When hexagonal InGaO3(11-20) on a cubic CdS(110) substrate is calculated with r²SCAN+rVV10, the work of separation is 1.03 J/m², the shortest distance across is 2.23 Å and the interface dipole is -0.77 eV.